compound	symmetry	system	theory	remark	result
the reaction AlHI* → AlI* + H* on Cu(111)	-	-	optB88-vdW//rev-vdW-DF2	this method puts whole depositions too far uphill; an adsorbate has partly split	ΔE of reaction with adsorbates at infinite separation -0.01 eV
substitutional hydrogen on an oxygen site, H_O, in amorphous indium gallium zinc oxide (In:Ga:Zn = 3:2:1)	-	averaged over sites, Fermi level at E_C, chemical potentials from ½O2 and ½H2	HSE06 hybrid DFT	a learned potential made the glass; not checked against measurements	defect formation energy, q = +1 3.06 eV
amorphous SiO2 slab bearing 4.1 surface Si-CH3 groups per nm²	-	reaction SiMe3(NMe2) → SiMe3* + NMe2* (opening one of the surface's Si-O bonds; SiMe3(NMe2) = (dimethylamino)trimethylsilane), 10 Pa gas pressure, 1.45 nm² cell	transition-state theory on HSE06-D3(BJ)//r²SCAN+rVV10	r2SCAN+rVV10 missed its lab check on sticking probabilities; a higher saddle may lie on the way; an unconfirmed saddle; may include the release of crowding strain; one patch of a glass that a learned potential made; the slab may have a lower form; with estimated vibrations	activation energy for reaction out of the adsorbed state from the Arrhenius equation at 250 °C 1.68 eV; log10 of the first-order rate constant for reaction of the adsorbed species, in s⁻¹, at 250 °C -5.2; common logarithm of the rate coefficient for the reverse process (per second) at 250 °C 12.3; log10 of the forward turnover frequency in s⁻¹ at 250 °C, neglecting the reverse reaction -12.2
gaseous ZrF4(NH3)	-	name: amminetetrafluorozirconium	ωB97M-V without VV10//ωB97X-D3(BJ)	-	net dipole moment 5.38 D
WSi2 thermal ALD with alternating WF6 and SiH3N(CH3)2 pulses, WF6 first, on Si-terminated tetragonal WSi2(112)	-	doses: 10 Pa for 2 s then 100 Pa for 10 s, with 5 s purges	a mean-field microkinetic model on optB88-vdW//rev-vdW-DF2 (worse than guessing on published processes)	this model missed its lab check; some by-products' volatility is assumed; saturation is unsure, as dense layers rebuild the surface; self-limited growth, off the film's composition	net growth per cycle (GPC) of Si at 200 °C 0.00 atoms/nm²; net growth per cycle (GPC) of W at 200 °C 1.1 atoms/nm²
an isolated pair of neutral P and Ge atoms	-	lowest electronic state found, relative to the separate atoms	scalar-relativistic CCSD(T)	not checked against measurements	interaction energy ΔE_int at 1.1 Å 47.95 eV; interaction energy ΔE_int at 1.2 Å 30.87 eV; interaction energy ΔE_int at 1.3 Å 19.05 eV; interaction energy ΔE_int at 1.4 Å 10.87 eV; interaction energy ΔE_int at 1.5 Å 5.331 eV; interaction energy ΔE_int at 1.6 Å 1.695 eV
indium gallium zinc oxide (ZnInGaO4)	R3m	Zr_In, ordered structure, +1 charge state, defect concentration 1×10²⁰ cm⁻³, electron-phonon scattering neglected	r²SCAN + T-matrix and Boltzmann transport	this method missed its lab check on dopants that give free carriers; the defect's scattering is probably a little low; the change in the bonds probably reaches beyond the atoms calculated; the real, disordered material conducts heat much less well	⟨τ_ph-def⁻¹⟩ at 0.5 THz 0.0030 ns⁻¹; ⟨τ_ph-def⁻¹⟩ at 1 THz 0.049 ns⁻¹; ⟨τ_ph-def⁻¹⟩ at 1.5 THz 0.29 ns⁻¹; ⟨τ_ph-def⁻¹⟩ at 2 THz 1.6 ns⁻¹; ⟨τ_ph-def⁻¹⟩ at 3 THz 28 ns⁻¹; ⟨τ_ph-def⁻¹⟩ at 4 THz 23 ns⁻¹
an adlayer of CH3CH(CH3)O on Al-terminated Al3Ti(110)	-	1.4 nm² cell	rev-vdW-DF2	the surface itself rearranges	eΦ at an adsorbate coverage of 5.7 per nm² 2.98 eV
4H-silicon carbide	-	Sc_C, Wyckoff position 2b, coordinated by 4 Si at an average distance of 1.88 Å, chemical potentials referenced to the elemental phases (Δμ_i = 0)	HSE06 hybrid DFT	a lower state may be missing; a hybrid suits this metal reservoir poorly; not checked against measurements	defect formation enthalpy with the Fermi energy at midgap 7.35 eV; stable charge state q at midgap E_F 1 e; formation energy in the +3 charge state with the Fermi level at the valence band maximum 4.32 eV; formation energy in the +2 charge state with the Fermi level at the valence band maximum 4.83 eV; formation energy in the +1 charge state with the Fermi level at the valence band maximum 5.78 eV; formation energy in the 0 charge state with the Fermi level at the valence band maximum 8.53 eV
diamond(100) slab with O surface coverage of 4.0 atoms per square nanometre, built from the bare (2×1) surface with symmetric dimers	-	reaction H2O(g) → O(surface) + H2(g), 1.01 nm² supercell	RPBE//r²SCAN+rVV10	r2SCAN+rVV10 missed its lab check on metals; a rebuilt layer, which a real surface needn't reach; its electronic state is in doubt; r2SCAN+rVV10's magnetism here may be an artefact	average reaction energy from zero to this coverage -0.20 eV
quartz-type germania	-	N_O, charge +1, spin 1, about C1 symmetry, nucleus: O with 2 Ge at 1.74 to 1.75 Å, 3.16 Å from the atom with the most spin	r²SCAN on HSE06 geometries	a lower, rearranged state exists; in a test radical the isotropic part was over 25% off the all-electron value	¹⁷O Fermi contact term -3.18 MHz; ¹⁷O anisotropic hfi parameter (A∥ − a)/2 -1.35 MHz
free-standing 2H-MoSe2 monolayer with Zr at the Mo site	-	-	HSE06 hybrid DFT	such values missed their lab check	(−1/−2) defect level above the top of the valence band 1.54 eV; (−1/−2) defect level below the bottom of the conduction band 0.43 eV; absolute (-1/-2) transition level (vacuum level = 0) -4.18 eV
platinum silicide (Pt2Si3)	P6_3/mmc	-	r²SCAN+rVV10//rev-vdW-DF2	not checked against measurements; has imaginary modes	harmonic formation free energy at 200 °C -0.542 eV per atom; harmonic formation free energy at 300 °C -0.546 eV per atom; harmonic formation free energy at 400 °C -0.550 eV per atom
N occupying the oxygen site in amorphous 2:3:1 In-Ga-Zn oxide	-	O site, first coordination shell in the undefected structure: 2 Ga (1.81, 1.87 Å) + 1 In (2.25 Å)	HISS	a learned potential made the glass; not checked against measurements, and a related check on crystals missed; a single hole may be bound too weakly; one site in one model	effective U of the defect -0.05 eV
m-hafnia	-	Ti_Hf–v_O pair, charge -2, spin 1, on the O site with 4 Hf at a mean 2.20 Å, about C1 symmetry, nucleus: O with 2 Hf at 1.98 to 2.04 Å and 1 Ti at 2.17 Å, 2.17 Å from the atom with the most spin	r²SCAN on HSE06 geometries	the sign means little, as η is near 1	C_Q(¹⁷O) 0.52 MHz
neutral Mo atom interacting with a neutral Hf atom in vacuum	-	spin treatment: unrestricted, state: lowest found	scalar-relativistic Hartree-Fock	unlike r2SCAN's	excess of α over β electrons at an interatomic distance of 0.35 Å 4; excess of α over β electrons at an interatomic distance of 1.5 Å 2; excess of α over β electrons at an interatomic distance of 1.8 Å 4; excess of α over β electrons at an interatomic distance of 2 Å 4; excess of α over β electrons at an interatomic distance of 2.2 Å 4
monoclinic ZrO2	P21/c	interstitial H next to interstitial H, in its lowest form at each charge	HSE06 hybrid DFT	the pair may not be bound; not checked against measurements	(+2/0) defect level above the top of the valence band 3.53 eV; pressure derivative of the (+2/0) level position above the valence-band maximum 2 meV/GPa; pressure coefficient of the (+2/0) transition level relative to the conduction band, as depth below the CBM -6 meV/GPa
amorphous In-Ga-Zn oxide (In:Ga:Zn = 1:3:2)	-	Ga atom (bonded to 4 O at 1.79 to 1.91 Å), defect-free, quenched sample 1	LAK on r²SCAN geometries	such values missed their lab check; a learned potential made the glass	⁷¹Ga quadrupole coupling constant (C_Q) 16.8 MHz
TiO2 with a rutile-type crystal structure	-	(100) film strained 50% of the way to the lattice of RhO2, space group Pnn2	r²SCAN+rVV10	not checked against measurements	mean bond distance around Ti 1.959 Å; length of the shortest bond to any titanium atom 1.925 Å; Ti-site ECoN 5.9; largest Ti displacement magnitude u_max from ideal positions 0.05 Å; largest O displacement magnitude u_max from ideal positions 0.01 Å
an O vacancy near the interface of GeO2 on Ge(001)	-	5.1 Å into the amorphous GeO2 from interface 2, total charge 0, reaction: Ge-Ge + H2 → Ge-H + H-Ge	r²SCAN+rVV10 + transition-state theory with a kT/h prefactor	one path at one site in one model; may include a change elsewhere in the stack; not checked against measurements	log10 of the zero-point-energy-corrected forward reaction frequency in Hz (s⁻¹) at 125 °C -7.0; log10 of the zero-point-energy-corrected forward reaction frequency in Hz (s⁻¹) at 400 °C 1.4; log10 k_−1 (k_−1 in s⁻¹, reverse step, ZPE-corrected) at 125 °C -16.8; log10 k_−1 (k_−1 in s⁻¹, reverse step, ZPE-corrected) at 400 °C -4.5
a-In2O3	-	O atom (bonded to 4 In; 2.53 Å from the defect) at interstitial H (charge +1; as a hydroxyl; nearest metals In at 2.7 Å, In at 2.7 Å, In at 2.7 Å, In at 2.8 Å and In at 2.9 Å)	r2SCAN meta-GGA	such values missed their lab check; a learned potential made the glass	¹⁷O quadrupole coupling constant (C_Q) 2.16 MHz; η (EFG) 0.67
the reaction Al(acac)(CH3)2* → Al(acac)(CH3)* + CH3* on Rh(111)	-	acac: acetylacetonate	optB88-vdW//rev-vdW-DF2	the same calculation in rev-vdW-DF2 missed its lab check; a bond is so stretched that an adsorbate may be little more than its pieces	activation energy from the adsorbed reactant 0.03 eV
scission of surface-bound CH3CO into surface-bound CH3 and CO on Ru(10-11)	-	-	RPBE//rev-vdW-DF2	not checked against measurements	ΔE of reaction with adsorbates at infinite separation -0.51 eV
ZnO (wurtzite), Ca content 25% of cation sites	-	(0001) film, +1% epitaxial strain, one Zn36Ca12O48 SQS supercell	r2SCAN meta-GGA	the same calculation in r2SCAN+rVV10 missed its lab check	in-plane optical dielectric constant (perpendicular to c) 3.92; ion-clamped dielectric constant parallel to c 3.91
yttrium aluminum carbide (Y3AlC3)	Pmma	structure optimized with r2SCAN, axes chosen so that c > a > b	r²SCAN + Boltzmann transport with a constant mean free path	this method missed its lab check; without dispersion, so weakly bound layers or chains may lie too far apart; the mean Hall coefficient's sign depends on the scattering that is assumed; the bands' parts of the mean Hall coefficient nearly cancel, so unequal scattering could change even its sign; so anisotropic that a polycrystal's value can lie far from the mean	ordinary Hall effect (OHE) coefficient in a weak a-axis magnetic field at 295 K (negative for electrons) 4.83 ×10⁻¹⁰ m³/C; weak-field ordinary Hall coefficient at 295 K with the magnetic field along the b axis -0.551 ×10⁻¹⁰ m³/C; ordinary weak-field Hall coefficient at 295 K with the field along the c axis (negative for electron-like carriers) 0.200 ×10⁻¹⁰ m³/C; 295 K ordinary Hall coeff. (low field, avg. over directions, − for electrons, + for holes) 1.49 ×10⁻¹⁰ m³/C
gaseous ZrCl3(NMe2)	-	name: trichloro(dimethylamido)zirconium	ωB97X-D3(BJ)	-	zero-point energy E_ZP 2.344 eV
Ti substituting for one Sc atom at a depth of 0.2 Å in Al/Sc-terminated Al3Sc(111)	-	-	RPBE on rescaled rev-vdW-DF2 geometries	the same calculation in rev-vdW-DF2 missed its lab check on pure metals	ΔE_sub (Ti from Ti(s), Sc to Sc(s)) 0.13 eV; segregation energy ΔE_seg referenced to a like site 4.9 Å beneath the surface (negative values favour this site) -0.12 eV
pre-reaction complex of the gas-phase ligand exchange SiCl(CH3)3 + AlH3 → SiH(CH3)3 + AlH2Cl	-	singlet state	ωB97X-D3(BJ)	-	Si–Cl distance (bond broken in the reaction) 2.14 Å; silicon-chlorine bond order from Mayer analysis for the bond that the reaction breaks 0.87; Al–H distance (bond broken in the reaction) 1.60 Å; aluminum-hydrogen bond order from Mayer analysis for the bond that the reaction breaks 0.92; Si–H distance (bond formed in the reaction) 3.40 Å; Mayer bond order for the silicon–hydrogen bond established in the course of the reaction 0.00
InGaZnO4 (R3m) containing 1.4×10²¹ cm⁻³ of Tl_In defects (11.1% of In sites)	-	non-SOC calculation, crystal with distinct Ga and Zn layers, ordered array of charge-neutral dopants, undoped lattice constants from r2SCAN	LAK on r²SCAN geometries	not checked against measurements	CB group velocity divided by that of the pristine host, corrected for supercell folding and taken at the level one electron per impurity atom would reach 0.93; spectral weight of the unfolded conduction band at the hypothetical E_F for n = N_dopant 82 %; Tl-projected weight of the conduction band at the E_F expected for one electron per dopant 18 %; replaced-atom character of the undoped conduction band at the energy corresponding to a filling of one electron per dopant 2.9 %
reaction Mo((CH3)3CN)(NH2)* → Mo((CH3)3CNH)(NH)* on Mo/N-terminated β-Mo2N(001)	-	-	r²SCAN+rVV10//rev-vdW-DF2	the same calculation in rev-vdW-DF2 missed its lab check; the program warned about an electronic state; a much lower path may exist	activation energy from the adsorbed reactant 2.75 eV
AlN (wurtzite), Cr content 41.7% of cation sites	-	zero stress, one Al28Cr20N48 special quasirandom structure (SQS)	DFT (PBEsol)	the same calculation in HSE06 missed its lab check; an electronic state is unsure; a structure has almost no gap, so the k-mesh may be too coarse	calculated band gap (counting any defect levels) 0.00 eV
amorphous Si3N4 with 4.3 NH2 and 4.3 NH per nm²	-	reaction [C2H3O2]* + Hf(MeCp)2Me2 → Me* + [C2H3O2]Hf(MeCp)2Me (Hf(MeCp)2Me2 = dimethylbis(methylcyclopentadienyl)hafnium) at a full inhibitor layer of acetic acid (bound by AcOH + NH2* → C2H3O2* + NH3; 4.3 per nm²), less one molecule per cell,, 1.16 nm² cell, gas at 10 Pa	transition-state theory on HSE06-D3(BJ)//r²SCAN+rVV10	not checked against measurements; its edge-sharing tetrahedra may be unusually reactive; one patch of a glass that a learned potential made; the slab has a lower form; with estimated vibrations	−k_B d ln k_des/d(1/T) of the gaseous product at 250 °C 0.81 eV; log10 k_des (k_des in s⁻¹) for the gaseous product at 250 °C 11.5